First-principles data

crystal, space group, method, average DOS within approximately ±0.2 eV of the Fermi level [states/eV per atom]
hexagonal SnSSe, P-6m2, PBE+D3(BJ), 0.418